First-principles data

According to LAK on r²SCAN geometries, an In atom (neighbours O at 2.13, 2.16, 2.18, 2.20, 2.24 and 2.42 Å; nearest metal Zn at 3.27 Å; 3.95 Å from the defect) at an O vacancy holding one H (charge 0; as H on metal; the missing O was bonded to 2 In and 1 Ga; nearest metals Ga at 1.7 Å, In at 2.6 Å, Ga at 2.9 Å, Zn at 3.2 Å and Ga at 3.5 Å) in InGaZnO4 in a low-density amorphous state at 5.53 g/cm³ (remark: a learned potential made the glass; it may ionize in a larger cell; this form is never the stable one in HSE06) has a site-projected s spin magnetisation (PAW sphere) of 0.005 electrons, a p spin population ρp inside the atom's PAW sphere of 0.001 electrons and an atomic d spin population ρd within the PAW radius of 0.000 electrons.